- TiTaNbMo3 (space group Cmm2): HSE03 V/N 16.2 Å³ per atom